First-principles data

| Formula | Space group | System | Functional | Result |
|---|---|---|---|---|
| Sc2Fe3Si | P63/mmc | (10-10) surface, 8.5 Å film | DFT (PBEsol) | average nearest-neighbor distance ⟨dNN⟩ 2.476 angstrom; distance between the top and bottom atomic planes of the slab 7.199 angstrom; separation of the closest pair of atoms 2.290 angstrom |
| orthorhombic CaPtAl | Pnma, no. 62 | (100) surface, 3.5 Å film | r2SCAN meta-GGA | average nearest-neighbor distance ⟨dNN⟩ 2.586 angstrom; distance between the top and bottom atomic planes of the slab 2.717 angstrom; separation of the closest pair of atoms 2.441 angstrom |
| rhombohedral MgCd4S3Se2 | R3m, no. 160 | (11-20) surface, 6.3 Å film | HSE06 hybrid DFT | average nearest-neighbor distance ⟨dNN⟩ 2.495 angstrom; distance between the top and bottom atomic planes of the slab 4.727 angstrom; separation of the closest pair of atoms 2.371 angstrom |
| trigonal CrSCl (chromium sulfide chloride) | P3m1, no. 156 | free-standing 2D crystal, 3 layers | rVV10 | average nearest-neighbor distance ⟨dNN⟩ 2.400 angstrom; z_max − z_min of the atomic positions 14.34 angstrom; avg. interlayer spacing 5.791 angstrom |
| rhombohedral Ba2Au6ZnGa | R-3m, no. 166 | (11-20) surface, 10.3 Å film | r2SCAN meta-GGA | average nearest-neighbor distance ⟨dNN⟩ 2.701 angstrom; distance between the top and bottom atomic planes of the slab 9.549 angstrom; separation of the closest pair of atoms 2.506 angstrom |
| L10 PtHg | - | (110) surface, 8.4 Å film | r2SCAN meta-GGA | average nearest-neighbor distance ⟨dNN⟩ 2.809 angstrom; distance between the top and bottom atomic planes of the slab 6.867 angstrom; separation of the closest pair of atoms 2.739 angstrom |
| orthorhombic Ba2CdSb2 | Cmc21, no. 36 | (100) surface, 9.7 Å film | HSE06 hybrid DFT | average nearest-neighbor distance ⟨dNN⟩ 3.068 angstrom; distance between the top and bottom atomic planes of the slab 7.861 angstrom; separation of the closest pair of atoms 2.814 angstrom |
| RuCu | - | (11-20) thin film, about 8 Å thick, with Mn for the outermost Ru | DFT (PBEsol) | average nearest-neighbor distance ⟨dNN⟩ 2.511 angstrom; z_max − z_min of the atomic positions 6.430 angstrom; distance from a substituted site to the nearest host atom in the film 2.583 angstrom |
| trigonal MgZn2N2 | P-3m1, no. 164 | (11-20) surface, 8.3 Å film | r2SCAN meta-GGA | average nearest-neighbor distance ⟨dNN⟩ 2.042 angstrom; distance between the top and bottom atomic planes of the slab 6.643 angstrom; separation of the closest pair of atoms 1.953 angstrom |
| rhombohedral FrCrSe2 | R-3m, no. 166 | (11-20) surface, 3.9 Å film | r2SCAN meta-GGA | average nearest-neighbor distance ⟨dNN⟩ 2.766 angstrom; distance between the top and bottom atomic planes of the slab 3.242 angstrom; separation of the closest pair of atoms 2.437 angstrom |
| tetragonal Ru2Ir3Zn | P4/mmm, no. 123 | (110) surface, 5.7 Å film | r2SCAN meta-GGA | average nearest-neighbor distance ⟨dNN⟩ 2.581 angstrom; distance between the top and bottom atomic planes of the slab 4.183 angstrom; separation of the closest pair of atoms 2.559 angstrom |
| Pt2Ni5 | C2/m | (100) surface, 4.0 Å film | DFT (PBEsol) | average nearest-neighbor distance ⟨dNN⟩ 2.415 angstrom; distance between the top and bottom atomic planes of the slab 3.140 angstrom; separation of the closest pair of atoms 2.329 angstrom |